| formula | case | functional | remark | result |
|---|---|---|---|---|
| amorphous InGaZnO4 with 6.9 OH per nm² | band of the W-F stretch of F bonded to W (mixed with the bend of OH bonded to Ga and W; the higher in wavenumber of 2 such; one mode per cell) at the reacting site after the step O-H* + WF6 → O-WF5* + HF, 1.2 nm² cell | PBEsol | not checked against measurements; one small patch, and a learned potential made the glass; the product may have lower forms | infrared intensity (per cell, field normal to the surface) 15 km/mol |
| amorphous SiO2 with 4.1 OH per nm² | band of the bend of CH bonded to two C and Hf (mixed with the C-C stretch of CH bonded to two C and Hf; the 3rd highest in wavenumber of 6 such; 2 modes per cell) at the reacting site before the step O-H* + (O)2Hf(C5H5)(NMe2)* → (O)3Hf(C5H5)* + HNMe2 (earlier: HfCp(NMe2)3 binds at O-H and loses NMe2 as HNMe2, then the grafted group loses NMe2 as HNMe2 to another O-H), 1.5 nm² cell | PBEsol | not checked against measurements; one small patch, and a learned potential made the glass | infrared intensity (per cell, field normal to the surface) 0.2 km/mol |
| OH/H-terminated Si(100)-(2×1) (one of each per dimer, all OH on the same side of the dimer row) | band of the rock of CH3 bonded to C (mixed with the rock of CH3 bonded to N; the highest in wavenumber of 3 such; 2 modes per cell) at the reacting site after the step O-H* + Hf(NEtMe)4 → O-Hf(NEtMe)3* + HNEtMe, A_cell = 1.2 nm² | PBEsol | not checked against measurements; the product may have lower forms | infrared intensity (per cell, field normal to the surface) 1.3 km/mol |
| clean Ru(0001) | band of the bend of CH bonded to two C and Co (mixed with the skeletal bend at CH bonded to two C and Co; the 6th highest in wavenumber of 6 such; 5 modes per cell) at the reacting site after the step CoCp(CO)2 → Co(C5H5)(CO)* + CO*, A_cell = 1.0 nm² | rev-vdW-DF2 | not checked against measurements; the product may have lower forms | infrared intensity (per cell, field normal to the surface) 31 km/mol |
| β-Si3N4(0001) with 6.0 NH2/nm² and 6.0 NH/nm² | band of the symmetric C-H stretch of CH3 bonded to C (2 modes per cell) at the reacting site before the step N-Hf(NH2)(NEtMe)2* + NH3 → N-Hf(NH2)2(NEtMe)* + HNEtMe (earlier: Hf(NEtMe)4 binds at N-H and loses NEtMe as HNEtMe, then NH3 replaces the grafted group's NEtMe with NH2, releasing HNEtMe), A_cell = 1.5 nm² | PBEsol | not checked against measurements; rough, from few k-points | infrared intensity (per cell, summed over both in-plane directions) 81 km/mol |